DFT results

rhombohedral LaAgO3 (space group R-3c), starting from the R-3c structure / PBEsol / theoretical energy band gap 0.00 eV
tetragonal MnNi3Al2 (space group P4/mmm) / PET-OMat-S (machine-learned potential) / lowest q = 0 optical phonon frequency ν_opt (minus sign if imaginary) 137.6 1/cm
monoclinic SnTiMoTe6 (space group Cm) / LDA / electronic DOS in a window of about ±0.2 eV centered on the Fermi energy 0.511 states/eV per atom
InGa3Se4 (space group P3m1) / PBE+D3(BJ) / hole conductivity effective mass (directional harmonic mean) 0.187 mₑ